{"formula": "gas-phase reaction Mo(CH2CHCH2)4 → Mo(CH2CHCH2)2(CH2CHCH) + CH3CHCH2", "xc": "optB88-vdW//PBE0-D3(BJ)", "remark": "the same calculation in ωB97M-V missed its lab check on main-group barriers", "ΔH‡(298 K), single step [kJ/mol]": 218.1}
{"formula": "the gas-phase reaction BCl2(NHiPr) → BHCl2 + HN=CMe2", "xc": "PBE0-D3(BJ)", "remark": "not checked against measurements; the saddle lies below the separated products", "one-step activation enthalpy at 298 K [kJ/mol]": 214.0, "ΔS^‡ for one step at 298 K, 1 bar [J/(mol K)]": -6}
{"formula": "gas-phase reaction Ge(acac)2 + H2O → Ge(OH)(acac) + Hacac", "case": "acac: acetylacetonato", "xc": "ωB97M(2)//ωB97M-V", "remark": "not checked against measurements; the barrier from the reactants' complex may be much higher", "ΔH^‡ at 298 K for one step, referenced to isolated reactants [kJ/mol]": 38.3}
{"formula": "vapor-phase conversion of TiF4 and SiH(CH3)3 into TiHF3 and SiF(CH3)3 by exchange of ligands", "xc": "PBE0-D3(BJ)//ωB97X-D3(BJ)", "remark": "not checked against measurements", "enthalpy barrier at 298 K with respect to the free reactants on the singlet potential energy surface [kJ/mol]": 85.3}